Relaxed structures from a DFT study of Bi at the Σ5 (001) twist grain boundary in fcc Cu

They can include metastable forms and reference structures, such as a clean host or a free molecule. Learned potentials proposed many of the starting structures, and made any amorphous part.

A periodic cell (BiCu149), relaxed in r2SCAN with the first 20 atoms held:
150
Lattice="5.6536 5.6536 0 -5.6536 5.6536 0 -2.8221 -0.5261 27.4167" pbc="T T T"
Cu 0.778 2.521 0.184
Cu -0.217 4.824 0.183
Cu -3.695 6.005 0.18
Cu 1.959 6.004 0.18
Cu -1.391 6.999 0.187
Cu 4.263 6.999 0.187
Cu 0.778 8.175 0.184
Cu -0.217 10.479 0.183
Cu -1.39 2.632 25.441
Cu -3.695 3.625 25.447
Cu -5.87 4.803 25.442
Cu -0.216 4.804 25.442
Cu -4.876 7.107 25.445
Cu 0.778 7.106 25.445
Cu -1.39 8.286 25.441
Cu -3.695 9.279 25.447
Cu -2.543 0.307 25.665
Cu -2.543 5.96 25.665
Cu -5.37 3.142 27.379
Cu 0.284 3.142 27.379
Cu -0.888 3.112 1.907
Cu -4.226 4.223 1.908
Cu 1.426 4.223 1.908
Cu -2.001 5.337 1.907
Cu 3.652 5.337 1.906
Cu -3.113 7.65 1.91
Cu 2.54 7.65 1.91
Cu -0.887 8.766 1.908
Cu 0.271 0.84 1.97
Cu 0.271 6.493 1.973
Cu -1.445 1.401 3.697
Cu 0.822 2.539 3.7
Cu -2.568 3.662 3.712
Cu 3.085 3.661 3.711
Cu -0.308 4.783 3.7
Cu -3.691 5.923 3.7
Cu 1.964 5.922 3.701
Cu -1.446 7.054 3.699
Cu 0.825 8.194 3.699
Cu -0.307 10.439 3.696
Cu 0.244 0.83 5.473
Cu -0.886 3.089 5.485
Cu -4.277 4.226 5.481
Cu 1.377 4.22 5.481
Cu 3.642 5.35 5.48
Cu -2.014 5.353 5.483
Cu 0.248 6.482 5.465
Cu -3.149 7.614 5.484
Cu 2.51 7.614 5.481
Cu -0.881 8.745 5.478
Cu 1.932 5.904 7.247
Cu -1.454 7.049 7.249
Cu 0.805 8.172 7.25
Cu -1.461 1.38 7.259
Cu 0.795 2.52 7.26
Cu -2.595 3.657 7.259
Cu -0.329 4.787 7.256
Cu -3.732 5.918 7.257
Cu -2.587 9.303 7.257
Cu -0.331 10.434 7.265
Cu -0.92 3.085 9.021
Cu -4.298 4.214 9.036
Cu 1.357 4.218 9.032
Cu -2.035 5.377 9.02
Cu 0.242 6.473 9.036
Cu -3.169 7.612 9.026
Cu 2.479 7.583 9.015
Cu -0.892 8.714 9.037
Cu 3.607 5.322 9.053
Cu -5.442 6.471 9.054
Cu -1.59 1.403 10.812
Cu 0.764 2.558 10.786
Cu -2.621 3.664 10.769
Cu -0.374 4.806 10.778
Cu -3.694 5.949 10.813
Cu 0.859 8.102 10.837
Cu -2.628 9.237 10.84
Cu -0.361 10.349 10.796
Cu 1.925 5.851 10.891
Cu -1.456 7.078 10.85
Cu -1.101 3.278 12.614
Cu -4.178 4.139 12.568
Cu 1.177 4.169 12.617
Cu -2.047 5.435 12.608
Cu 0.199 6.408 12.633
Cu -0.694 8.689 12.661
Cu -3.172 1.854 12.849
Cu 3.437 4.962 12.785
Bi -5.59 6.492 12.81
Cu -2.995 7.761 12.888
Cu -0.273 4.852 14.612
Cu -5.917 4.672 14.743
Cu -3.533 3.67 14.799
Cu 2.109 3.797 14.796
Cu 0.877 7.179 14.79
Cu -1.437 8.153 14.85
Cu -1.346 2.563 14.882
Cu -2.537 5.979 14.859
Cu 3.117 6.062 14.871
Cu -4.63 7.241 15.018
Cu -0.785 0.874 16.603
Cu -3.071 2.032 16.638
Cu 0.333 3.235 16.611
Cu -1.918 4.29 16.595
Cu -4.208 5.364 16.589
Cu 1.433 5.437 16.57
Cu -0.791 6.512 16.588
Cu 0.317 8.785 16.596
Cu -1.926 9.953 16.604
Cu -3.026 7.699 16.69
Cu -2.506 0.324 18.378
Cu -1.365 2.592 18.378
Cu -3.642 3.709 18.389
Cu 2.016 3.742 18.391
Cu -5.894 4.841 18.386
Cu -0.244 4.858 18.401
Cu -2.505 5.962 18.384
Cu -4.771 7.109 18.367
Cu 0.881 7.102 18.39
Cu -1.357 8.239 18.399
Cu -3.084 7.67 20.145
Cu -0.816 0.887 20.151
Cu -3.077 2.012 20.154
Cu -5.338 3.145 20.176
Cu 0.314 3.146 20.165
Cu -1.95 4.273 20.16
Cu -4.212 5.407 20.155
Cu 1.444 5.41 20.167
Cu -0.822 6.539 20.168
Cu -1.944 9.933 20.16
Cu -2.522 0.314 21.926
Cu -1.4 2.573 21.935
Cu -3.644 3.706 21.936
Cu -5.914 4.846 21.936
Cu -0.264 4.842 21.937
Cu -2.528 5.969 21.924
Cu -4.784 7.091 21.933
Cu 0.871 7.092 21.938
Cu -1.404 8.229 21.936
Cu -3.645 9.359 21.934
Cu -3.09 1.979 23.723
Cu -5.359 3.136 23.66
Cu 0.295 3.135 23.66
Cu -1.979 4.292 23.723
Cu -4.203 5.406 23.725
Cu 1.451 5.406 23.724
Cu -6.516 6.518 23.721
Cu -0.863 6.517 23.719
Cu -3.091 7.632 23.723
Cu -1.978 9.946 23.723

A slab (BiCu149), relaxed in r2SCAN with the first 20 atoms held:
150
Lattice="5.6536 5.6536 0 -5.6536 5.6536 0 0 0 38.16" pbc="T T F"
Cu 0.785 1.468 17.111
Cu -1.386 2.646 17.111
Cu 1.963 3.638 17.111
Cu -0.207 4.817 17.111
Cu 0.785 7.121 17.111
Cu -1.386 8.3 17.111
Cu 1.963 9.292 17.111
Cu -0.207 10.47 17.111
Cu -2.538 5.969 17.332
Cu 3.116 5.969 17.332
Cu 0.289 3.142 19.046
Cu 0.289 8.796 19.046
Cu -3.035 4.294 19.266
Cu 2.619 4.294 19.266
Cu -0.863 5.473 19.266
Cu 4.791 5.473 19.266
Cu -4.213 6.466 19.266
Cu 1.441 6.465 19.266
Cu -2.042 7.644 19.266
Cu 3.612 7.644 19.266
Bi -0.276 4.841 5.707
Cu 0.823 1.44 6.499
Cu -1.466 2.511 6.476
Cu 2.055 3.65 6.474
Cu -3.674 3.741 6.5
Cu 3.123 5.938 6.5
Cu -2.606 6.03 6.474
Cu 0.916 7.168 6.476
Cu -1.374 8.237 6.499
Cu -0.276 10.493 6.502
Cu -0.856 0.876 8.238
Cu 0.27 3.16 8.201
Cu -1.954 4.294 8.202
Cu 3.688 4.258 8.238
Cu -4.24 5.42 8.238
Cu 1.402 5.384 8.202
Cu -0.822 6.519 8.202
Cu -3.103 7.666 8.239
Cu 2.551 7.667 8.239
Cu 0.304 8.802 8.237
Cu 0.844 1.46 10.012
Cu -1.408 2.584 10.012
Cu -3.657 3.717 10.012
Cu 1.979 3.705 10.013
Cu -0.275 4.838 10.014
Cu -2.532 5.972 10.012
Cu 3.104 5.96 10.01
Cu 0.856 7.096 10.013
Cu -1.396 8.22 10.012
Cu -0.275 10.492 10.025
Cu -0.849 0.881 11.796
Cu 0.288 3.144 11.811
Cu -1.969 4.275 11.8
Cu 3.683 4.267 11.796
Cu -4.234 5.41 11.796
Cu 1.418 5.401 11.8
Cu -0.84 6.536 11.8
Cu -3.105 7.665 11.797
Cu 2.549 7.665 11.796
Cu 0.296 8.798 11.806
Cu 0.852 1.439 13.581
Cu -1.415 2.579 13.583
Cu -3.659 3.711 13.581
Cu 1.992 3.708 13.583
Cu -0.277 4.847 13.589
Cu -2.537 5.97 13.573
Cu 3.115 5.967 13.571
Cu 0.854 7.091 13.583
Cu -1.413 8.23 13.581
Cu -0.277 10.5 13.585
Cu 0.289 3.142 15.32
Cu 0.289 8.795 15.316
Cu -0.868 0.872 15.379
Cu -1.983 4.298 15.384
Cu 3.671 4.298 15.379
Cu -4.209 5.413 15.379
Cu 1.446 5.414 15.384
Cu -0.868 6.526 15.384
Cu -3.094 7.641 15.377
Cu 2.56 7.641 15.377
Cu -0.267 1.471 21.002
Cu 1.96 2.586 21.001
Cu -1.383 3.698 21.001
Cu -4.809 4.814 21.002
Cu 0.844 4.814 21.001
Cu -0.267 7.124 21.002
Cu 1.96 8.24 21
Cu -1.383 9.351 21.002
Cu -2.538 5.969 21.064
Cu 3.116 5.969 21.065
Cu -1.973 2.02 22.804
Cu 0.289 3.142 22.813
Cu -3.104 4.265 22.802
Cu 2.549 4.265 22.803
Cu -0.834 5.403 22.803
Cu 4.82 5.403 22.803
Cu -4.242 6.536 22.803
Cu 1.412 6.535 22.804
Cu -1.972 7.673 22.803
Cu 0.289 8.796 22.813
Cu -0.278 1.446 24.594
Cu 1.984 2.576 24.594
Cu -1.407 3.709 24.595
Cu -4.798 4.838 24.593
Cu 0.856 4.838 24.595
Cu -2.538 5.969 24.584
Cu 3.116 5.969 24.584
Cu -0.278 7.1 24.595
Cu 1.984 8.23 24.594
Cu -1.407 9.363 24.593
Cu -1.974 2.011 26.379
Cu 0.289 3.142 26.381
Cu -3.102 4.274 26.38
Cu 2.552 4.274 26.38
Cu -0.843 5.405 26.38
Cu 4.811 5.405 26.38
Cu -4.233 6.533 26.38
Cu 1.421 6.534 26.379
Cu -1.974 7.664 26.379
Cu 0.289 8.796 26.382
Cu -0.277 1.446 28.171
Cu 1.985 2.577 28.172
Cu -1.408 3.708 28.172
Cu -4.799 4.839 28.172
Cu 0.854 4.839 28.171
Cu -2.538 5.969 28.173
Cu 3.116 5.969 28.173
Cu -0.277 7.1 28.171
Cu 1.985 8.23 28.172
Cu -1.408 9.361 28.172
Cu -1.972 2.012 29.97
Cu 0.289 3.142 29.97
Cu -3.104 4.273 29.971
Cu 2.55 4.273 29.97
Cu -0.842 5.403 29.97
Cu 4.812 5.404 29.97
Cu -4.235 6.535 29.97
Cu 1.419 6.535 29.97
Cu -1.972 7.665 29.97
Cu 0.289 8.796 29.97
Cu -0.276 1.446 31.705
Cu 1.985 2.577 31.704
Cu -1.407 3.707 31.705
Cu -4.8 4.838 31.705
Cu 0.854 4.838 31.704
Cu -2.538 5.969 31.704
Cu 3.116 5.969 31.704
Cu -0.276 7.1 31.705
Cu 1.985 8.231 31.705
Cu -1.407 9.361 31.704

A slab (BiCu150), relaxed in r2SCAN with the first 20 atoms held:
151
Lattice="5.6536 5.6536 0 -5.6536 5.6536 0 0 0 38.16" pbc="T T F"
Cu 0.785 1.468 17.111
Cu -1.386 2.646 17.111
Cu 1.963 3.638 17.111
Cu -0.207 4.817 17.111
Cu 0.785 7.121 17.111
Cu -1.386 8.3 17.111
Cu 1.963 9.292 17.111
Cu -0.207 10.47 17.111
Cu -2.538 5.969 17.332
Cu 3.116 5.969 17.332
Cu 0.289 3.142 19.046
Cu 0.289 8.796 19.046
Cu -3.035 4.294 19.266
Cu 2.619 4.294 19.266
Cu -0.863 5.473 19.266
Cu 4.791 5.473 19.266
Cu -4.213 6.466 19.266
Cu 1.441 6.465 19.266
Cu -2.042 7.644 19.266
Cu 3.612 7.644 19.266
Cu 0.855 1.446 6.489
Cu -1.407 2.576 6.49
Cu -3.669 3.708 6.49
Cu 1.985 3.708 6.489
Cu -0.277 4.838 6.49
Cu -2.538 5.969 6.49
Cu 3.116 5.968 6.49
Cu 0.855 7.099 6.49
Cu -1.407 8.23 6.489
Cu -0.277 10.492 6.49
Cu -0.841 0.881 8.221
Cu 0.289 3.142 8.22
Cu -1.972 4.272 8.22
Cu 3.681 4.272 8.221
Cu -4.234 5.403 8.221
Cu 1.42 5.403 8.22
Cu -0.842 6.535 8.22
Cu -3.104 7.665 8.22
Cu 2.55 7.665 8.221
Cu 0.289 8.796 8.221
Cu 0.853 1.447 10.014
Cu -1.406 2.578 10.014
Cu -3.669 3.707 10.014
Cu 1.984 3.706 10.014
Cu -0.276 4.837 10.014
Cu -2.538 5.969 10.012
Cu 3.116 5.969 10.012
Cu 0.853 7.1 10.014
Cu -1.407 8.231 10.014
Cu -0.276 10.491 10.014
Cu -0.842 0.882 11.797
Cu 0.289 3.142 11.807
Cu -1.971 4.273 11.797
Cu 3.683 4.273 11.797
Cu -4.234 5.402 11.797
Cu 1.42 5.402 11.797
Cu -0.842 6.536 11.798
Cu -3.105 7.664 11.797
Cu 2.549 7.665 11.797
Cu 0.289 8.796 11.807
Cu 0.854 1.438 13.583
Cu -1.415 2.576 13.583
Cu -3.661 3.708 13.582
Cu 1.993 3.707 13.583
Cu -0.277 4.846 13.582
Cu -2.538 5.969 13.573
Cu 3.115 5.969 13.573
Cu 0.855 7.092 13.583
Cu -1.415 8.23 13.583
Cu -0.277 10.5 13.583
Cu 0.289 3.142 15.318
Cu 0.289 8.796 15.317
Cu -0.867 0.871 15.381
Cu -1.982 4.298 15.38
Cu 3.672 4.298 15.381
Cu -4.209 5.413 15.381
Cu 1.445 5.413 15.38
Cu -0.867 6.525 15.38
Cu -3.094 7.64 15.382
Cu 2.56 7.64 15.382
Cu -0.266 1.471 21
Cu 1.961 2.586 21.006
Cu -1.383 3.698 21
Cu -4.809 4.813 21
Cu 0.845 4.813 20.999
Cu -0.266 7.125 20.999
Cu 1.961 8.24 21.004
Cu -1.383 9.352 21.001
Cu -2.538 5.969 21.063
Cu 3.116 5.97 21.064
Cu -1.971 2.019 22.802
Cu 0.287 3.144 22.814
Cu -3.103 4.267 22.804
Cu 2.55 4.266 22.802
Cu -0.834 5.403 22.803
Cu 4.82 5.403 22.803
Cu -4.243 6.535 22.802
Cu 1.41 6.533 22.804
Cu -1.97 7.671 22.804
Cu 0.288 8.796 22.812
Cu -0.278 1.445 24.594
Cu 1.984 2.576 24.59
Cu -1.409 3.708 24.596
Cu -4.8 4.838 24.594
Cu 0.856 4.837 24.597
Cu -2.539 5.971 24.587
Cu 3.117 5.97 24.583
Cu -0.277 7.101 24.596
Cu 1.985 8.229 24.591
Cu -1.407 9.364 24.594
Cu -1.973 2.009 26.381
Cu 0.29 3.139 26.383
Cu -3.106 4.272 26.38
Cu 2.554 4.275 26.381
Cu -0.843 5.405 26.375
Cu 4.81 5.405 26.384
Cu -4.236 6.533 26.381
Cu 1.424 6.535 26.38
Cu -1.977 7.668 26.381
Cu 0.287 8.798 26.383
Cu -0.281 1.445 28.181
Cu 1.984 2.577 28.167
Cu -1.409 3.709 28.164
Cu -4.802 4.842 28.18
Cu 0.853 4.838 28.165
Cu -2.538 5.969 28.166
Cu 3.117 5.966 28.182
Cu -0.277 7.098 28.163
Cu 1.984 8.23 28.167
Cu -1.404 9.362 28.181
Cu -1.976 2.007 29.968
Cu 0.28 3.136 29.961
Cu -3.111 4.281 29.961
Cu 2.554 4.27 29.968
Cu -0.843 5.403 29.956
Cu 4.811 5.404 29.983
Cu -4.241 6.538 29.968
Cu 1.424 6.527 29.961
Cu -1.965 7.671 29.961
Cu 0.29 8.8 29.967
Cu 1.983 2.577 31.7
Cu -1.432 3.73 31.697
Cu 0.829 4.814 31.696
Cu -2.516 5.992 31.696
Cu -0.253 7.077 31.696
Cu 1.984 8.231 31.698
Cu -0.271 1.514 31.756
Cu -4.734 4.831 31.756
Cu 3.045 5.977 31.755
Cu -1.416 9.293 31.755
Bi 4.807 5.403 33.641
